Crystal  Space group  Functional  Result
Ti5Os4Be  P4/mmm  DFT-r2SCAN  DOS at EF with SOC 0.12 per eV per atom; cohesive energy Ec including the spin-orbit interaction 6.50 eV/atom
Na3ReBr2Cl6  C2/m  r2SCAN+rVV10  DOS at EF with SOC 0.30 per eV per atom
Zr5Bi3N  P63/mcm  DFT-r2SCAN  DOS at EF with SOC 0.65 per eV per atom
rhombohedral PdIrCo2  No. 166  DFT-r2SCAN  DOS at EF with SOC 1.03 per eV per atom
orthorhombic NiBa2Sb2  No. 72  r2SCAN+rVV10  DOS at EF with SOC 0.84 per eV per atom
Sr2NiPt  Amm2  DFT-r2SCAN  DOS at EF with SOC 0.47 per eV per atom
Y6GeTe3Se2  C2/m  r2SCAN+rVV10  DOS at EF with SOC 0.38 per eV per atom
tetragonal Pt5Ni  No. 123  DFT-r2SCAN  DOS at EF with SOC 1.14 per eV per atom; cohesive energy Ec including the spin-orbit interaction 5.10 eV/atom
monoclinic Au2Ba3Sb2  No. 12  r2SCAN+rVV10  DOS at EF with SOC 0.49 per eV per atom
tetragonal Sn2PtPdNi2  No. 99  DFT-r2SCAN  DOS at EF with SOC 0.32 per eV per atom
orthorhombic Cu2Y7Te2  No. 44  DFT-r2SCAN  DOS at EF with SOC 0.64 per eV per atom
orthorhombic Rh5NiHf2  No. 55  DFT-r2SCAN  DOS at EF with SOC 0.69 per eV per atom; cohesive energy Ec including the spin-orbit interaction 6.09 eV/atom
monoclinic RhTaSi  No. 11  DFT-r2SCAN  DOS at EF with SOC 0.31 per eV per atom; cohesive energy Ec including the spin-orbit interaction 6.66 eV/atom
Hg3PaCl6  C2/m  r2SCAN+rVV10  DOS at EF with SOC 0.08 per eV per atom
trigonal In3TlEu2  No. 156  DFT-r2SCAN  DOS at EF with SOC 0.25 per eV per atom
tetragonal PtV8  No. 139  DFT-r2SCAN  DOS at EF with SOC 0.99 per eV per atom; cohesive energy Ec including the spin-orbit interaction 4.92 eV/atom
tetragonal GaZn2AuSr  No. 107  DFT-r2SCAN  DOS at EF with SOC 0.46 per eV per atom
orthorhombic SnZr3C  No. 63  DFT-r2SCAN  DOS at EF with SOC 0.49 per eV per atom
orthorhombic Al3Cu3Zr2Hf  No. 38  DFT-r2SCAN  DOS at EF with SOC 0.31 per eV per atom; cohesive energy Ec including the spin-orbit interaction 4.87 eV/atom
orthorhombic AuAg2Ca  No. 63  DFT-r2SCAN  DOS at EF with SOC 0.32 per eV per atom
monoclinic Pt8Mn2Ti  No. 12  DFT-r2SCAN  DOS at EF with SOC 0.73 per eV per atom; cohesive energy Ec including the spin-orbit interaction 5.35 eV/atom
orthorhombic Pb3Pt2PdEu2La  No. 38  DFT-r2SCAN  DOS at EF with SOC 1.01 per eV per atom
monoclinic In5Au12Si2  No. 12  DFT-r2SCAN  DOS at EF with SOC 0.23 per eV per atom
hexagonal Sn2Sc6Ge  No. 189  DFT-r2SCAN  DOS at EF with SOC 0.39 per eV per atom
monoclinic CoIF2  No. 12  r2SCAN+U+rVV10  DOS at EF with SOC 0.15 per eV per atom
CeAgSn  P63mc  DFT-r2SCAN  DOS at EF with SOC 0.04 per eV per atom
tetragonal Ir4RuW5  No. 123  DFT-r2SCAN  DOS at EF with SOC 0.53 per eV per atom; cohesive energy Ec including the spin-orbit interaction 7.18 eV/atom
orthorhombic ZnAuSc3  No. 63  DFT-r2SCAN  DOS at EF with SOC 0.55 per eV per atom
Y6Ni2Sb  Immm  DFT-r2SCAN  DOS at EF with SOC 0.83 per eV per atom
tetragonal CuNi2W  No. 123  DFT-r2SCAN  DOS at EF with SOC 0.52 per eV per atom; cohesive energy Ec including the spin-orbit interaction 5.10 eV/atom
tetragonal HgZr  No. 123  DFT-r2SCAN  DOS at EF with SOC 0.56 per eV per atom
orthorhombic SnIn3Ba4  No. 25  DFT-r2SCAN  DOS at EF with SOC 0.64 per eV per atom